{"compound": "Ba4PbBr10", "space_group": "Immm", "method": "r²SCAN+rVV10", "nearest neighbours (Pb–Br) [Å]": 3.18, "nearest neighbours (Ba–Br) [Å]": 3.29}
{"compound": "NiAuO2", "space_group": "R-3m", "method": "r²SCAN+U", "bulk modulus [GPa]": 170}
{"compound": "Ti6RuTe2", "space_group": "P-62m", "method": "r2SCAN", "mean Bader basin volume (Ti) [Å³]": 12.7, "mean Bader basin volume (Ru) [Å³]": 26.5, "mean Bader basin volume (Te) [Å³]": 28.9}
{"compound": "HgGa2Te3S", "space_group": "P1, triclinic", "method": "r²SCAN+rVV10", "formation energy [eV per atom]": -0.41}
{"compound": "Ti2V5W5", "space_group": "P3m1, trigonal", "method": "r2SCAN", "magnetisation [T]": 0.26, "spin polarisation at Fermi level [%]": -12}
{"compound": "Dy2Rh3Sn5", "space_group": "Cmc2_1, orthorhombic", "method": "r2SCAN", "volume [Å³ per atom]": 20.9}
{"compound": "TiTaCo", "space_group": "Fddd", "method": "r2SCAN", "magnetic moment [μB per atom]": 0.10}
{"compound": "Rb2IrBr5Cl", "space_group": "I4mm, tetragonal", "method": "r²SCAN+rVV10", "site moments (Ir) [μB]": 0.50, "site moments (Cl) [μB]": 0.04}
{"compound": "Fr2NaCeBr6", "space_group": "Fm-3m", "method": "r²SCAN+U", "magnetisation [T]": 0.030}
{"compound": "BaLuCuSe3", "space_group": "Cmcm, orthorhombic", "method": "r²SCAN+rVV10", "distance to the next valence band [eV]": 0.03}
{"compound": "CsCeP2S6", "space_group": "P21/c", "method": "r²SCAN+rVV10", "formation energy [eV per atom]": -1.18}
{"compound": "Ca2NiIr3Si4", "space_group": "P-4m2, tetragonal", "method": "r2SCAN", "states at the Fermi level [per eV per atom]": 0.60}